DFT results

## orthorhombic W3MoSi8 [Cmmm], +3.6% isotropic strain within the (010) plane
r²SCAN results
D(E) averaged from about 0.4 eV below to about 0.4 eV above E_F: 0.121 states/eV per atom
elastic strain energy: 52.43 meV per atom
average in-plane stress (tensile positive): 16.28 GPa

## monoclinic ScBi3Ru2O9 [C2/m], pressure: 10 GPa
HSE06 results
D(E) averaged from about 0.4 eV below to about 0.4 eV above E_F: 0.070 states/eV per atom
degree of spin polarisation around E_F: -65.61 %
maximum local spin moment: 0.698 Bohr magnetons

## Mn13Fe3 [Amm2], +1.2% biaxial strain in the (100) plane
r²SCAN results
remark: doubtful: it relaxed to a cell whose proportions differ from the given one's by over 8%
D(E) averaged from about 0.4 eV below to about 0.4 eV above E_F: 0.722 states/eV per atom
degree of spin polarisation around E_F: -54.45 %
maximum local spin moment: 3.794 Bohr magnetons
elastic strain energy: 4.931 meV per atom
average in-plane stress (tensile positive): -2.466 GPa

## tetragonal Rh2ZnCoBi8 [I4/mmm]
LDA results
D(E) averaged from about 0.4 eV below to about 0.4 eV above E_F: 0.549 states/eV per atom

## Al5Ga3P4As4 [P1], -4.5% uniaxial strain along [100], other dimensions held
r²SCAN results
D(E) averaged from about 0.4 eV below to about 0.4 eV above E_F: 0.208 states/eV per atom
elastic strain energy: 17.36 meV per atom
uniaxial stress σ (positive in tension): -7.664 GPa

## USbBi [P4/nmm], +3.6% biaxial strain in the (001) plane, other dimensions held
LDA results
D(E) averaged from about 0.4 eV below to about 0.4 eV above E_F: 2.485 states/eV per atom
maximum local spin moment: 2.067 Bohr magnetons

## trigonal Nb2Re2S5Te3 [P3m1]
r2SCAN+rVV10 results
D(E) averaged from about 0.4 eV below to about 0.4 eV above E_F: 0.740 states/eV per atom

## Sr3Li2Fe2O5Se2 [I4/mmm]
r2SCAN+SOC results
D(E) averaged from about 0.4 eV below to about 0.4 eV above E_F: 0.153 states/eV per atom
maximum local spin moment: 3.906 Bohr magnetons
maximum absolute local orbital moment: 0.032 Bohr magnetons

## monoclinic Zr3W3C5 [Cm], -2% isotropic strain within the (001) plane
PBEsol results
D(E) averaged from about 0.4 eV below to about 0.4 eV above E_F: 0.356 states/eV per atom
elastic strain energy: 15.36 meV per atom
average in-plane stress (tensile positive): -9.915 GPa

## Sn4SSe6Te [P3m1]
rVV10 results
D(E) averaged from about 0.4 eV below to about 0.4 eV above E_F: 0.246 states/eV per atom

## hexagonal HfWN2 [P-6]
HSE06 results
D(E) averaged from about 0.4 eV below to about 0.4 eV above E_F: 0.108 states/eV per atom

## rhombohedral Zr3WSe8 [R-3m]
r2SCAN+rVV10 results
D(E) averaged from about 0.4 eV below to about 0.4 eV above E_F: 0.410 states/eV per atom

## Nb2Hf2S7Te [Pm]
r2SCAN+D3(BJ) results
D(E) averaged from about 0.4 eV below to about 0.4 eV above E_F: 0.567 states/eV per atom
shear modulus (VRH average): 20.70 GPa
E_Hill: 53.50 GPa
Poisson's ratio (Voigt–Reuss–Hill average): 0.292

## Rh3Ni3Ru2Al8 [P4/mmm], P4/mmm order with 67% unlike pairs
HSE03+SOC results
D(E) averaged from about 0.4 eV below to about 0.4 eV above E_F: 0.294 states/eV per atom

## orthorhombic Sr2HfZrP4 [Cmmm], ordering with P2/m symmetry, 62% of pairs unlike
PBEsol results
D(E) averaged from about 0.4 eV below to about 0.4 eV above E_F: 0.255 states/eV per atom
total energy with respect to the P2/m configuration with 46% unlike-atom pairs: 297.3 meV per atom

## orthorhombic Ti6W5Rh [Immm]
LDA results
D(E) averaged from about 0.4 eV below to about 0.4 eV above E_F: 1.214 states/eV per atom